amorphous HfO2 surface with OH at an areal density of 6.7 nm⁻², surface O atom (bonded to 2 H and Hf; donating an H bond to Cl, donating an H bond to O; 0.1 Å below the adsorbate-free surface's top heavy atom) beside intact adsorbed ZrCl4, surface coverage 0.84 nm⁻² by PBEsol ΔSCF on r2SCAN+rVV10 geometries (remark: its lab check passed, but had no case like this; one small patch, and a learned potential made the glass; a bond of the surface opens) → O 1s binding energy (referenced to the vacuum level of the adsorbate-free surface, calibrated to one measured line) 538.06 eV, O 1s binding energy shift relative to the substrate peak 3.55 eV